At the HSE06 ΔSCF on r²SCAN+rVV10 geometries level, a surface Hf atom (bonded to 6 O, and to N of the adsorbate; 1.7 Å below the adsorbate-free surface's top heavy atom; one of 2 alike) beside the adsorbed product of the step O-H* + Hf(NEt2)4 → O-Hf(NEt2)3* + HNEt2 on hydroxylated monoclinic HfO2(-111) surface (2.3 terminal OH/nm², 2.3 bridging OH/nm²) (surface coverage 0.76 nm⁻²) (remark: its lab check passed, but had no case like this; its calibration, in a metal, may not carry over; the product may have lower forms; less sure for a transition metal in a compound) shows a Hf 4f7/2 core-electron binding energy (CEBE) from the adsorbate-free substrate's vacuum level on a scale anchored to one measured line of 21.36 eV.